HSE06 hybrid DFT predicts that a boron–boron defect pair (B_{Si}–B_{Si}) in β-silicon nitride (P6₃/m, #176) (remark: the host may rearrange around B_Si–B_Si(0)) has a defect magnetic moment μ in the q = 0 state of 0 μ_B.
HSE06 hybrid DFT gives a fluorine–vacancy defect pair (Fᵢ–V_{Si}) in diamond cubic silicon (Fd-3m, #227) (remark: another spin is within 0.1 eV) a defect magnetic moment μ in the q = -1 state of 2 μ_B.